Calculated properties

I4/mcm V5Si3(110) on I222 Ag2BaSnS4(001) was studied in r2SCAN+rVV10 (remark: this method failed a lab check: work of separation), where its work of separation equals 2.47 J/m². Within r2SCAN+rVV10 with HSE06 band edges, P-3m1 SrZn2As2(0001) on F-43m GaAs(111)B, fit 2 is found to have a valence offset (film less substrate) of 0.658 eV and a conduction offset (film less substrate) of 0.440 eV. Within r2SCAN+rVV10, tetragonal TiAl3(112)/cubic Cu(110) is found to have a work of separation of 3.30 J/m², a shortest distance across of 2.36 Å and a contact potential of -0.314 eV. Within r2SCAN+rVV10, cubic TiN(100)/cubic K2Se(110) is found to have a shortest distance across of 2.95 Å and an interface dipole of 0.944 eV.